Within r2SCAN, a (010)-oriented surface of NbCo (Pnma, #62) (slab thickness = 4.0 Å) is found to have a surface energy γ of 2.54 J m⁻².